Computed values

When a neutral Al antisite on the In site (Al_In) in AlAs4GaIn2 in P-42m, #111 (32-atom cell) is calculated with LDA, the computed gap between filled and empty levels is 0.000 eV.

We ran r²SCAN0 on Te replacing Cl (Te_Cl) in Cl6Cs2Pt in Fm-3m, #225 (1 in 24) and found that its computed gap between filled and empty levels is 2.061 eV, its net spin moment of the cell is 1 μB and its largest spin moment on one atom is 0.540 μB.

When a neutral Se antisite on the Pb site (Se_Pb) (next to 5 S and 1 Se) in Pb3S2Se in P-1, #2 (36-atom cell) is calculated with LDA (remark: doubtful), the computed gap between filled and empty levels is 0.000 eV.

When Ti replacing Sc (Ti_Sc) (site 2 of 2) in AlN6Sc2Y3 in P3m1, #156 (1 in 6) is calculated with PBE, the computed gap between filled and empty levels is 0.000 eV.

We ran PBEsol on Sn replacing Al (Sn_Al) (site 2 of 4) in AlAsGaSb in Pm, #6 (12.5% Sn) and found that its computed gap between filled and empty levels is 0.000 eV.

When ordered Si0.125Ge0.875 in Amm2, #38 is calculated with PW91, the computed gap between filled and empty levels is 0.021 eV.

We ran PBEsol on Si substituting for Ga (site 2 of 2) in InGa2As3 in Cm (under +0.8% of biaxial strain in the (10-10) plane ({211} on the underlying cubic axes), 1 in 8) and found that its computed gap between filled and empty levels is 0.000 eV.

We ran LDA on Cd substituting for In (site 2 of 6) in In6AlAs7 in P1 (1 in 12) and found that its computed gap between filled and empty levels is 0.000 eV.

When As4BGa2In in Pm, #6 is calculated with LDA, the computed gap between filled and empty levels is 0.000 eV.

We ran PBE on a neutral Te-site vacancy (V_Te) (next to 2 Pb and 4 Sn) in PbSnTe2 in Cmmm, #65 (under -1% of biaxial strain in the (110) plane ({100} on the underlying cubic axes), 32-atom cell) and found that its computed gap between filled and empty levels is 0.000 eV.

We ran rev-vdW-DF2 on Sb replacing W (Sb_W) (next to 3 S, 2 Se and 1 Te) in S4Se2Te4W5 in Cm, #8 (20% Sb) and found that its computed gap between filled and empty levels is 0.000 eV.

When neutral interstitial Si (Si_i) in ordered Ge0.2Si0.8 in R3m, #160 (40-atom cell) is calculated with SCAN, the computed gap between filled and empty levels is 0.000 eV.

When Mn replacing Cd (Mn_Cd) in ordered Cd0.5Hg0.5S in Cm, #8 (under +0.8% of biaxial strain in the (10-10) plane, 12.5% Mn) is calculated with PBEsol, the computed gap between filled and empty levels is 0.000 eV.

We ran HSE06+D3(BJ) on a neutral Ge interstitial in SnGe2 in P-6m2 (36-atom cell) (remark: doubtful: the step to a band edge, which was taken from another method's bands, may not hold here) and found that its computed gap between filled and empty levels is 0.000 eV.

We ran rev-vdW-DF2 on a neutral H interstitial (H_i) in ordered GeS0.25Te0.75 in Cm, #8 (32-atom cell) and found that its computed gap between filled and empty levels is 0.000 eV.

When a neutral Sb-site vacancy (V_Sb) in MgAgAs-type LuNiSb (24-atom cell) is calculated with r²SCAN, the computed gap between filled and empty levels is 0.000 eV.